Calculated properties

Within r2SCAN meta-GGA, hexagonal WC [P$\bar{6}$m2] (WC structure, sheared on the (10$\bar{1}$0) plane in the [0001] direction, all other stresses zero) is found to have a deformation energy (1.4% strain in shear) of 2.0 meV/atom, a deformation energy (3.5% strain in shear) of 12.6 meV/atom, a deformation energy (7% strain in shear) of 49.4 meV/atom, a deformation energy (10.5% strain in shear) of 107.6 meV/atom, a deformation energy (12.2% strain in shear) of 142.9 meV/atom and a deformation energy (14% strain in shear) of 180.6 meV/atom.
Within r2SCAN on HSE06 geometries, a complex of an Al-for-Zn substitution and a Li-for-Zn substitution (Al$_\text{Zn}$–Li$_\text{Zn}$) in monoclinic InGaZnO$_4$ [P2/m] (Ga and Zn ordered in rows, charge +1, spin 1/2, about C1 symmetry, nucleus: O with 2 Ga at 1.85 to 2.12 Å and 2 Zn at 2.06 to 2.08 Å, 2.6 Å from the atom with the most spin) is found to have an electric quadrupole interaction constant eQV_zz/h of O-17 of -3.08 MHz and a site spin magnetisation (Voronoi-cell integration) of 0.092 electrons.
Within HSE06 on r2SCAN geometries, a Ga atom (with a share of the trapped electrons; neighbours O at 1.87, 1.89 and 1.90 Å; nearest metal Ga at 2.63 Å; 1.45 Å from the defect) at an O vacancy (charge 0; the missing O was bonded to 3 Ga; nearest metals Ga at 1.4 Å, Ga at 1.6 Å, Ga at 2.0 Å, Zn at 3.4 Å and Ga at 3.5 Å) in amorphous Ga-Zn-O with Ga:Zn = 2:1 (remark: such values missed their lab check; a learned potential made the glass; the sign means little, as η is near 1) is found to have a NQCC C_Q for Ga-71 of -14.0 MHz and a η$_Q$ of 0.90.
A C interstitial defect (C$_\text{i}$) in monoclinic ZrO$_2$ [P2$_1$/c] (total magnetization (μB): 1 for q = +3, 0 for q = +2, metastable minimum for q = +3) was studied in HISS (remark: one charge is never the lowest (negative U)), where its ΔQ (+3/+2) equals 2.36 amu^½ Å and its largest atom displacement on changing charge state, +3/+2 equals 0.21 Å.
Within r2SCAN meta-GGA, a complex of a Zr-for-Y substitution and a vacancy on the Y sublattice (Zr$_\text{Y}$–V$_\text{Y}$) in cubic Y$_2$O$_3$ (ground-state structure at each charge state q) (remark: not checked against measurements) is found to have a relaxation volume for q = -2, E$_F$ at the VBM of 3.1 Å^3, a relaxation volume for q = -2, E$_F$ at the CBM of -5.6 Å^3, a (dE_f/dε_∥)_min over orientations, (001) biaxial strain, tension positive, q = -2, E$_F$ = E$_{VBM}$ of -57 meV/%, a maximum dE_f/dε over defect orientations for biaxial tensile strain in the (001) plane, q = -2, E$_F$ at the VBM of -6 meV/%, a dE_f/dε for uniaxial stress ∥ [110] (ε > 0 in tension, q = -2, E$_F$ = E$_{VBM}$, min. over orientations) of -62 meV/% and a max. dE_f/dε over orientations (uniaxial stress ∥ [110], tensile ε > 0, q = -2, E$_F$ = E$_{VBM}$) of 44 meV/%.
Within r2SCAN+rVV10, Ruddlesden-Popper Sr4Ti3O10 with 4 Ba for Sr in 2 formula units (lowest arrangement found, stress-free, space group Fmm2, the ideal Ruddlesden-Popper cell's axes a ≤ b) (remark: this method missed its lab check; functionals disagree on whether it's polar; the cell is polar, so this may be a frozen ferroelectric's response) is found to have an ω$_{soft}$ (E ∥ a) of 80 cm^-1, a soft-mode frequency ω$_s$ in the b direction of 80 cm^-1, a frequency of the soft mode polarized along c of 130 cm^-1, a fraction of the a-axis ionic permittivity due to the soft mode of 0.23, a soft-mode dielectric strength normalised to the sum over all polar phonons (E ∥ b) of 0.23 and a soft-mode share of the c-axis lattice permittivity of 0.11.
An ordered monolayer of the phosphonic acid C8H19O3P (R-PO(OH)2 → RPO3H* + ½ H2, R = octyl) on bare Pd(111) substrate (molecules packed at 3.81 per nm², 1 to a cell) was studied in r2SCAN+rVV10 on rev-vdW-DF2 geometries (remark: not checked against measurements; r2SCAN+rVV10's magnetism here may be an artefact; without spin, though the layer may be magnetic), where its ΔE$_{rxn}$ per molecule (vs uncoated surface + gas, negative if favourable) equals -1.88 eV.
Within r2SCAN+rVV10, the reaction N-Zr(NEtMe)3* + NH3 + NH3 → N-Zr(NH2)(NEtMe)2* + HNEtMe + NH3 (co-reactant's ligand exchange; following N-H* + Zr(NEtMe)4 → N-Zr(NEtMe)3* + HNEtMe; the grafted Zr is bonded to one NH and one NH2 of the surface) on β-Si$_3$N$_4$(0001) with NH$_2$ at 6.0 × 10¹⁴ cm⁻² and NH at 6.0 × 10¹⁴ cm⁻² (computational cell spanning 1.50 nm^2) is found to have an E$_{HOMO}$ − E$_{vac}$ of the slab before the reaction step of -4.26 eV, a vacuum-referenced LUMO level of the slab prior to the reaction of -1.07 eV and a Δμ$_z$ per cell at the TS relative to the surface before reaction (z along the outward normal) of 0.28 e Å.